PET-OMAD-S (machine-learned potential) gives Y2C3N6 [No. 12] (under biaxial strain of -3% in the (001) plane) an energy relative to the unstrained cell of 11.71 meV/atom and a mean in-plane stress, positive in tension of -5.254 GPa.